Calculated properties

r²SCAN gives Ta (space group Im-3m) (in shear on (110) along [1-10], other stresses relaxed) a true shear stress τ at γ = 11.2% of 4.61 GPa, a true shear stress τ at γ = 11.8% of 4.36 GPa and a true shear stress τ at γ = 14% of 4.59 GPa.
r²SCAN gives Al2O3 (space group R-3c) (corundum-type structure, in shear on (0001) along [1-100], other stresses relaxed) a true shear stress τ at γ = 1.4% of 2.09 GPa, a true shear stress τ at γ = 3.5% of 5.15 GPa, a true shear stress τ at γ = 7% of 9.87 GPa, a true shear stress τ at γ = 10.5% of 13.8 GPa, a true shear stress τ at γ = 14% of 16.7 GPa and a true shear stress τ at γ = 17.5% of 17.6 GPa.
RPBE predicts that ZnO (space group P6₃mc, No. 186) (wurtzite structure, in shear on (10-10) along [0001], other stresses relaxed) (remark: past the first instability in r2SCAN) has a true shear stress τ at γ = 31.5% of 11.0 GPa and a true shear stress τ at γ = 35% of 11.3 GPa.
RPBE gives LiTaO₃ (space group R3c, No. 161) (LiNbO3-type structure, in shear on (0001) along [2-1-10], other stresses relaxed) a true shear stress τ at γ = 12.2% of 4.54 GPa and a true shear stress τ at γ = 14% of 4.09 GPa.
RPBE predicts that an ordered alloy formed by replacing 1 out of every 16 C atoms with Ga in C (space group Fd3̄m, No. 227) (neutral C15Ga cell of symmetry F-43m, in shear on (111) along [11-2], other stresses relaxed) has a true shear stress τ at γ = 21% of 47.5 GPa, a true shear stress τ at γ = 21.9% of 47.6 GPa, a true shear stress τ at γ = 22.4% of 47.6 GPa, a true shear stress τ at γ = 22.8% of 47.4 GPa and a true shear stress τ at γ = 23.2% of 46.3 GPa.
GGA-PBEsol gives WSi₂ (space group I4/mmm, No. 139) (C11b structure, in shear on (010) along [100], other stresses relaxed) (remark: past the first instability in r2SCAN) a true shear stress τ at γ = 17.5% of 31.1 GPa, a true shear stress τ at γ = 21% of 34.4 GPa, a true shear stress τ at γ = 24.5% of 36.5 GPa, a true shear stress τ at γ = 28% of 37.1 GPa, a true shear stress τ at γ = 29.8% of 36.6 GPa and a true shear stress τ at γ = 31.5% of 9.95 GPa.
GGA-PBEsol gives HfO₂ (space group P2₁/c, No. 14) (baddeleyite structure, axes a < b < c, β = 100°, in shear on (101) along [010], other stresses relaxed) a true shear stress τ at γ = 18.4% of 13.0 GPa.
RPBE predicts that Ni (space group Fm3̄m, No. 225) (in shear on (110) along [1-10], other stresses relaxed) has a true shear stress τ at γ = 1.4% of 0.80 GPa, a true shear stress τ at γ = 3.5% of 1.97 GPa, a true shear stress τ at γ = 7% of 3.71 GPa, a true shear stress τ at γ = 10.5% of 5.10 GPa, a true shear stress τ at γ = 14% of 6.01 GPa and a true shear stress τ at γ = 17.5% of 6.29 GPa.
GGA-PBEsol gives NiAl (space group Pm-3m) (under a constant hydrostatic pressure of 8 GPa, in shear on (110) along [001], other stresses relaxed, stress and strain counted from the hydrostatic state) (remark: past the first instability in r2SCAN) a true shear stress τ at γ = 21% of 19.6 GPa, a true shear stress τ at γ = 24.5% of 19.9 GPa, a true shear stress τ at γ = 28% of 19.7 GPa and a true shear stress τ at γ = 31.5% of 18.8 GPa.
RPBE gives ZrB2 (space group P6/mmm) (AlB2-type structure, in shear on (11-20) along [0001], other stresses relaxed) a true shear stress τ at γ = 21% of 41.2 GPa.
GGA-PBEsol predicts that LiNbO₃ (space group R3c, No. 161) (LiNbO3-type structure, in shear on (01-12) along [0-111], other stresses relaxed) has a true shear stress τ at γ = 17.5% of 10.0 GPa and a true shear stress τ at γ = 21% of 5.58 GPa.
r²SCAN predicts that Rh (space group Fm-3m) (in shear on (110) along [001], other stresses relaxed) (remark: run without spin, though a magnetic state lies lower at the highest stress) has a true shear stress τ at γ = 1.4% of 2.77 GPa, a true shear stress τ at γ = 3.5% of 6.88 GPa, a true shear stress τ at γ = 7% of 13.4 GPa and a true shear stress τ at γ = 10.5% of 19.3 GPa.
GGA-PBEsol gives GaN (space group P6₃mc, No. 186) (wurtzite structure, in shear on (10-11) along [-12-10], other stresses relaxed) a true shear stress τ at γ = 1.4% of 1.45 GPa, a true shear stress τ at γ = 3.5% of 3.61 GPa, a true shear stress τ at γ = 7% of 7.11 GPa, a true shear stress τ at γ = 10.5% of 10.4 GPa, a true shear stress τ at γ = 14% of 13.4 GPa and a true shear stress τ at γ = 17.5% of 16.1 GPa.
GGA-PBEsol predicts that an ordered alloy formed by replacing 1 out of every 8 Ge atoms with Si in Ge (space group Fd3̄m, No. 227) (neutral Ge7Si cell of symmetry P-43m, in shear on (111) along [11-2], other stresses relaxed) has a true shear stress τ at γ = 1.4% of 0.59 GPa, a true shear stress τ at γ = 3.5% of 1.43 GPa, a true shear stress τ at γ = 7% of 2.65 GPa, a true shear stress τ at γ = 10.5% of 3.56 GPa, a true shear stress τ at γ = 14% of 4.24 GPa and a true shear stress τ at γ = 17.5% of 4.73 GPa.
RPBE predicts that an ordered alloy with Ga on 1 of 8 Al sites in AlN (space group P63mc) (wurtzite structure, neutral Al7GaN8 cell of symmetry P3m1, in shear on (10-10) along [-12-10], other stresses relaxed) has a true shear stress τ at γ = 1.4% of 1.67 GPa, a true shear stress τ at γ = 3.5% of 4.13 GPa, a true shear stress τ at γ = 7% of 8.02 GPa, a true shear stress τ at γ = 10.5% of 11.5 GPa, a true shear stress τ at γ = 14% of 14.4 GPa and a true shear stress τ at γ = 17.5% of 16.5 GPa.
GGA-PBEsol gives Al (space group Fm3̄m, No. 225) (under a constant hydrostatic pressure of 4 GPa, in shear on (111) along [11-2], other stresses relaxed, stress and strain counted from the hydrostatic state) (remark: past the first instability in r2SCAN) a true shear stress τ at γ = 17.5% of 3.95 GPa, a true shear stress τ at γ = 19.2% of 4.02 GPa, a true shear stress τ at γ = 21% of 3.95 GPa and a true shear stress τ at γ = 24.5% of 3.52 GPa.
r²SCAN gives Mo (space group Im3̄m, No. 229) (in shear on (110) along [001], other stresses relaxed) a true shear stress τ at γ = 1.4% of 1.41 GPa, a true shear stress τ at γ = 3.5% of 3.62 GPa, a true shear stress τ at γ = 7% of 7.29 GPa, a true shear stress τ at γ = 10.5% of 10.6 GPa, a true shear stress τ at γ = 14% of 13.7 GPa and a true shear stress τ at γ = 17.5% of 16.2 GPa.
RPBE predicts that Si3N4 (space group P63/m) (β-Si3N4-type structure, in shear on (01-10) along [0001], other stresses relaxed) has a true shear stress τ at γ = 21% of 18.2 GPa, a true shear stress τ at γ = 22.5% of 18.9 GPa, a true shear stress τ at γ = 23.5% of 19.0 GPa, a true shear stress τ at γ = 24% of 18.9 GPa and a true shear stress τ at γ = 24.5% of 18.0 GPa.
RPBE predicts that CdTe (space group F4̄3m, No. 216) (in shear on (111) along [11-2], other stresses relaxed) has a true shear stress τ at γ = 42% of 2.07 GPa, a true shear stress τ at γ = 45.5% of 2.15 GPa, a true shear stress τ at γ = 49% of 2.23 GPa, a true shear stress τ at γ = 52.5% of 2.31 GPa, a true shear stress τ at γ = 56% of 2.33 GPa and a true shear stress τ at γ = 57.8% of 2.31 GPa.
RPBE predicts that an ordered alloy formed by replacing 1 out of every 8 Si atoms with C in Si (space group Fd3̄m, No. 227) (neutral Si7C cell of symmetry P-43m, in shear on (111) along [11-2], other stresses relaxed) has a true shear stress τ at γ = 1.4% of 0.88 GPa, a true shear stress τ at γ = 3.5% of 2.13 GPa, a true shear stress τ at γ = 7% of 3.91 GPa, a true shear stress τ at γ = 10.5% of 5.25 GPa, a true shear stress τ at γ = 14% of 6.06 GPa and a true shear stress τ at γ = 17.5% of 6.53 GPa.
RPBE gives W (space group Im-3m) (in shear on (112) along [-1-11], other stresses relaxed) a true shear stress τ at γ = 1.4% of 2.12 GPa, a true shear stress τ at γ = 3.5% of 5.17 GPa, a true shear stress τ at γ = 7% of 9.74 GPa, a true shear stress τ at γ = 10.5% of 13.4 GPa, a true shear stress τ at γ = 14% of 15.9 GPa and a true shear stress τ at γ = 17.5% of 16.7 GPa.
r²SCAN gives WC (space group P6̄m2, No. 187) (WC-type structure, in shear on (0001) along [1-100], other stresses relaxed) a true shear stress τ at γ = 1.4% of 4.44 GPa, a true shear stress τ at γ = 3.5% of 11.0 GPa, a true shear stress τ at γ = 7% of 21.4 GPa, a true shear stress τ at γ = 10.5% of 30.3 GPa, a true shear stress τ at γ = 12.2% of 33.6 GPa and a true shear stress τ at γ = 14% of 35.9 GPa.
GGA-PBEsol gives BaTiO₃ (space group P4mm, No. 99) (tetragonal perovskite structure, in shear on (001) along [010], other stresses relaxed) (remark: in r2SCAN the structure is unstable, or nearly so, even before it's strained) a true shear stress τ at γ = 1.4% of 1.13 GPa, a true shear stress τ at γ = 1.92% of 1.70 GPa, a true shear stress τ at γ = 2.4% of 2.27 GPa, a true shear stress τ at γ = 3.5% of 3.37 GPa, a true shear stress τ at γ = 7% of 6.73 GPa and a true shear stress τ at γ = 10.5% of 9.29 GPa.
GGA-PBEsol gives GaAs (space group F4̄3m, No. 216) (under a constant hydrostatic tension of 2 GPa, in shear on (111) along [11-2], other stresses relaxed, stress and strain counted from the hydrostatic state) a true shear stress τ at γ = 1.4% of 0.48 GPa, a true shear stress τ at γ = 3.5% of 1.15 GPa, a true shear stress τ at γ = 7% of 2.17 GPa, a true shear stress τ at γ = 10.5% of 3.04 GPa, a true shear stress τ at γ = 14% of 3.78 GPa and a true shear stress τ at γ = 17.5% of 4.36 GPa.
GGA-PBEsol gives ZrO₂ (space group P4₂/nmc, No. 137) (tetragonal structure, in shear on (010) along [100], other stresses relaxed) a true shear stress τ at γ = 1.4% of 2.36 GPa, a true shear stress τ at γ = 3.5% of 5.86 GPa and a true shear stress τ at γ = 7% of 11.4 GPa.
GGA-PBEsol gives SiC (space group F4̄3m, No. 216) (in shear on (111) along [-1-12], other stresses relaxed) a true shear stress τ at γ = 1.4% of 2.15 GPa, a true shear stress τ at γ = 3.5% of 5.57 GPa, a true shear stress τ at γ = 7% of 11.7 GPa, a true shear stress τ at γ = 10.5% of 18.2 GPa, a true shear stress τ at γ = 14% of 25.1 GPa and a true shear stress τ at γ = 17.5% of 31.9 GPa.
r²SCAN gives MoSi₂ (space group I4/mmm, No. 139) (C11b structure, in shear on (013) along [100], other stresses relaxed) a true shear stress τ at γ = 20% of 30.4 GPa, a true shear stress τ at γ = 21% of 30.2 GPa, a true shear stress τ at γ = 21.9% of 29.8 GPa, a true shear stress τ at γ = 22.8% of 28.6 GPa and a true shear stress τ at γ = 24.5% of 23.4 GPa.
RPBE predicts that TaAl₃ (space group I4/mmm, No. 139) (D022 structure, in shear on (010) along [100], other stresses relaxed) has a true shear stress τ at γ = 1.4% of 1.78 GPa, a true shear stress τ at γ = 3.5% of 4.42 GPa, a true shear stress τ at γ = 7% of 8.64 GPa, a true shear stress τ at γ = 10.5% of 12.5 GPa, a true shear stress τ at γ = 14% of 15.8 GPa and a true shear stress τ at γ = 17.5% of 18.5 GPa.
GGA-PBEsol predicts that Ru (space group P6₃/mmc, No. 194) (under a constant hydrostatic pressure of 4 GPa, in shear on (0001) along [1-100], other stresses relaxed, stress and strain counted from the hydrostatic state) has a true shear stress τ at γ = 17.5% of 10.5 GPa.
RPBE gives Ir (space group Fm3̄m, No. 225) (in shear on (111) along [11-2], other stresses relaxed) (remark: past the first instability in r2SCAN) a true shear stress τ at γ = 12.2% of 17.2 GPa, a true shear stress τ at γ = 14% of 17.8 GPa, a true shear stress τ at γ = 15% of 17.8 GPa and a true shear stress τ at γ = 17.5% of 17.3 GPa.
GGA-PBEsol gives RhAl (space group Pm3̄m, No. 221) (in shear on (112) along [-1-11], other stresses relaxed) a true shear stress τ at γ = 21% of 10.6 GPa, a true shear stress τ at γ = 24.5% of 11.8 GPa, a true shear stress τ at γ = 28% of 12.8 GPa, a true shear stress τ at γ = 31.5% of 13.3 GPa, a true shear stress τ at γ = 33.1% of 13.4 GPa and a true shear stress τ at γ = 35% of 13.3 GPa.
GGA-PBEsol predicts that TiSi₂ (space group Fddd, No. 70) (C54 structure, axes b < a < c, in shear on (001) along [010], other stresses relaxed) (remark: past the first instability in r2SCAN) has a true shear stress τ at γ = 24.5% of 21.5 GPa, a true shear stress τ at γ = 26.2% of 21.3 GPa and a true shear stress τ at γ = 28% of 20.2 GPa.